La2Pt9Al (space group Cmmm)
functional: r2SCAN
imaginary part of the interband dielectric function at 3 eV: 14
imaginary part of the interband dielectric function at 5 eV: 7.0

Ba3SrIn4 (space group P4/mmm)
functional: r2SCAN
Ba-5d N(EF) per eV per Ba atom: 0.088
Sr-4d N(EF) per eV per Sr atom: 0.11
In-5s N(EF) per eV per In atom: 0.008
In-5p N(EF) per eV per In atom: 0.12

La3Fe (space group P-1)
functional: r2SCAN
mean atomic volume: 30.9 Å³/atom

TaV2Al (space group P4/mmm)
functional: r2SCAN
magnitude of e²qQ/h at the V site: 3.58 MHz
highest V NQR frequency: 0.700 MHz
principal component of the electric field gradient at the aluminum site: 1.35 ×10²¹ V/m²
quadrupole asymmetry parameter for aluminum: 0.00
magnitude of e²qQ/h at the Al site: 4.79 MHz
highest Al NQR frequency: 1.44 MHz